Q: What does PBEsol give for the Ni3Pd2(100) surface (C2/m) (7.3-Å-thick slab)?
A: The density of states within about 0.2 eV of the Fermi level is 1.684 states/eV per atom, the spin polarisation near the Fermi level is -79.19 % and the largest spin moment on one atom is 0.828 μB.

Task: estimate the PBEsol result for a freestanding sheet of ReSSe (P-3m1) (2-layer slab).
Answer: density of states within about 0.2 eV of the Fermi level 0.596 states/eV per atom

Task: estimate the LDA result for the (10-10) surface of LiMg2 (R32) (6.3 Å film).
Answer: density of states within about 0.2 eV of the Fermi level 0.498 states/eV per atom

Task: estimate the r2SCAN result for the Al6NbTa(010) surface (C2/m) (3.8-Å-thick slab).
Answer: density of states within about 0.2 eV of the Fermi level 0.717 states/eV per atom

Q: What does PBEsol give for the fcc cobalt(001) surface (5.2-Å-thick slab)?
A: The density of states within about 0.2 eV of the Fermi level is 1.491 states/eV per atom, the spin polarisation near the Fermi level is -78.88 % and the largest spin moment on one atom is 1.857 μB.

Q: What does PBE give for the beta1-ZnNi(110) surface (9.6-Å-thick slab)?
A: The density of states within about 0.2 eV of the Fermi level is 0.463 states/eV per atom.

Task: estimate the r2SCAN result for the (100) surface of rutile VO2 (P42/mnm) (9.1 Å film).
Answer: density of states within about 0.2 eV of the Fermi level 0.323 states/eV per atom, spin polarisation near the Fermi level 100 % and largest spin moment on one atom 1.414 μB

Task: estimate the PBE+D3(BJ) result for the PbSnGe2(11-20) surface (R3m) (8.9-Å-thick slab) (remark: doubtful).
Answer: density of states within about 0.2 eV of the Fermi level 0.141 states/eV per atom

Q: What does PBE+rVV10L give for the (100) surface of C54 TiGe2 (Fddd) (5.0 Å film)?
A: The density of states within about 0.2 eV of the Fermi level is 0.735 states/eV per atom.

Q: What does rev-vdW-DF2 give for a freestanding sheet of WTaS4 (Cm) (3-layer slab)?
A: The density of states within about 0.2 eV of the Fermi level is 0.392 states/eV per atom.

Q: What does PBEsol give for the rock-salt titanium nitride(001) surface (Fm-3m) (8.5-Å-thick slab)?
A: The density of states within about 0.2 eV of the Fermi level is 0.538 states/eV per atom.

Q: What does PBEsol give for the Al2NiNb(100) surface (I-4m2) (3.8-Å-thick slab) (remark: doubtful)?
A: The density of states within about 0.2 eV of the Fermi level is 0.623 states/eV per atom.

Task: estimate the PBEsol result for YPtCd (I4mm).
Answer: density of states within about 0.2 eV of the Fermi level 0.380 states/eV per atom, mean Fermi velocity 5.691 10⁵ m/s, shear modulus (Hill average) 33.85 GPa, Young's modulus (Hill average) 91.47 GPa, elastic constant C11 131.1 GPa and elastic constant C12 93.33 GPa

Q: What does PBE give for the (110) surface of CoPtNiAl3 (C2/m) (4.9 Å film)?
A: The density of states within about 0.2 eV of the Fermi level is 0.526 states/eV per atom and the largest spin moment on one atom is 0.000 μB.

Task: estimate the PBEsol result for B2 CoTi (Pm-3m).
Answer: density of states within about 0.2 eV of the Fermi level 0.992 states/eV per atom, mean Fermi velocity 3.214 10⁵ m/s, spin polarisation near the Fermi level 29.70 % and largest spin moment on one atom 0.905 μB

Task: estimate the AM05 result for the omega-zirconium(0001) surface (P6/mmm) (11.4-Å-thick slab).
Answer: density of states within about 0.2 eV of the Fermi level 1.155 states/eV per atom